Task: estimate the r²SCAN+rVV10 result for a slab model of the antipolar orthorhombic Pbca ZrO2 (100) surface (free-standing, 6 cation layers) (indices w.r.t. 10.1×5.3×5.1 Å cell, O swapped for 2 F on both sides, 1× per side per 27 Å²) (remark: not checked against measurements).
Answer: average bond length d of surface F atoms with 1 cation neighbor 1.92 Å, avg. Bader charge of surface F (1-fold cation-coordinated) -0.69 e, average surface M–F_2c bond length 2.12 Å, ⟨q_Bader⟩ of surface F_2c -0.75 e, average surface M–O_2c bond length 1.97 Å and ⟨q_Bader⟩ of surface O_2c -1.20 e

Task: estimate the r²SCAN+rVV10 result for a vacuum-separated HfO2 (111) slab containing 5 cation planes and constructed from the non-centrosymmetric orthorhombic structure (space group Pca2_1) (P ∥ c, 1 × (O → 2 F) per face, 45 Å² cell) (remark: not checked against measurements).
Answer: mean bond length of F bound to 1 cation (at the polarization's positive face) 1.94 Å, mean Bader charge of F bound to 1 cation (at the polarization's positive face) -0.72 e, mean M–(μ_2-F) bond distance on the face with positive bound charge 2.15 Å, average q_Bader of F bound to 2 cations (P+ face) -0.77 e, mean M–(μ_3-O) bond distance on the face with positive bound charge 2.14 Å and average q_Bader of O bound to 3 cations (P+ face) -1.32 e